Computed values

Compound & Space group & System & Theory & Remark & ³³S principal hyperfine coupling constant of smallest magnitude [MHz] & Intermediate-magnitude principal value of the ³³S hyperfine tensor [MHz] & Largest-magnitude principal value of the ³³S hyperfine tensor [MHz] \\
\hline
cubic InP & F$\bar{4}$3m, cubic & vacancy-S pair (V$_{In}$–S$_{P}$), charge 0, spin 1, about Cs symmetry, nucleus: S with 3 In at 2.54 to 2.55 Å, part of the defect, 4.33 Å from the atom with the most spin & HSE & the ground state is unsure; the isotropic part lacks core polarization & 0.23 & 0.47 & 1.25 \\
wurtzite AlN & P6$_3$mc, hexagonal & vacancy-S pair (V$_{Al}$–S$_{N}$), charge -1, spin 1/2, about C1 symmetry, nucleus: S with 3 Al at 2.21 to 2.24 Å, part of the defect, 3.0 Å from the atom with the most spin & HSE & the isotropic part lacks core polarization & 19.9 & 20.0 & 33.1 \\